First-principles data

Compound	Space group	System	Theory	Remark	Formation energy per atom [eV per atom]	observed
Ba2LaTaO6	R-3	-	SCAN	doubtful: it includes the strain energy of another functional's geometry	-3.42	-
ordered Mg0.5Cd0.25Zn0.25Se	P4/mmm	-	SevenNet-l3i5 (machine-learned potential)	-	-0.81	-
LaBi2FeO6	R3	-	LAK	doubtful: it includes the strain energy of another functional's geometry	-1.98	-
ordered Hf0.25Zr0.25Ti0.5O2	Amm2	-	DFT-PBEsol	-	-3.27	-
6H-GeC	P63mc	initialized in the P63mc phase	PBE+D3(BJ)	-	0.34	-
ZrGe2WO8	Cmm2	-	DFT-PBEsol	-	-2.16	-
Lu3ScAg4	Im-3m	-	DFT-PBEsol	doubtful: it includes the strain energy of another functional's geometry	-0.33	-
nevskite (BiSe)	P-3m1	-	RPBE+D3	doubtful: it includes the strain energy of another functional's geometry	-0.33	formation enthalpy -44 kJ/mol (298.15 K, solution calorimetry)
SiTeO4	Cmmm	-	DFT (LDA)	-	-1.93	-
GaSb3Se2Te4	Cm	-	vdW-DF-cx	-	-0.21	-
MoSeTe	P-3m1	-	vdW-DF-cx	-	-0.41	-
Na3SbS4	I-43m	-	DFT (LDA)	doubtful: it includes the strain energy of another functional's geometry	-0.89	-
PbCdS2	P3m1	-	PET-OMat-S (machine-learned potential)	-	-0.49	-
Ti2Nb2Co5Ni	P4/mmm	-	DFT-PBEsol	doubtful: it includes the strain energy of another functional's geometry	-0.17	-
WMoO6	P4mm	-	DFT (r2SCAN)	doubtful: it includes the strain energy of another functional's geometry	-2.17	-
Li2SbNbO6	R3	-	DFT-PBE	-	-2.14	-
CaTiGa4	P6/mmm	-	PET-OMat-S (machine-learned potential)	-	-0.31	-
Pb3HfTi2O9	Cmmm	-	DFT (r2SCAN)	-	-2.65	-
CuFeCl4	Cmmm	-	AM05	doubtful: it relaxed to a cell whose proportions differ from the given one's by over 8%	-0.55	-
NaLaTi2Se6	P4/mmm	-	DFT-PBE	doubtful: it includes the strain energy of another functional's geometry	-1.13	-
HfNbRe2	C2/m	-	DFT (LDA)	doubtful: it includes the strain energy of another functional's geometry	-0.11	-
Hf3Nb2O10	I4/mmm	-	DFT (LDA)	doubtful: it includes the strain energy of another functional's geometry	-3.42	-
Fe7Co4Ni3	P4/mmm	-	DFT-PBE	-	-0.01	-
zinc-blende Si0.5Ge0.5	-	-	MACE-MPA-0 (machine-learned potential)	-	0.03	-